DFT results

formula  system  functional  remark  0 K dissociation energy [eV]
the gas-phase dissociation (CF3)2CHOH⁻ (rearranged) → CF3CH(CF2)OH + F⁻  parent molecule: hexafluoroisopropanol  ωB97M-V//ωB97X-D3(BJ)  not checked against measurements  2.18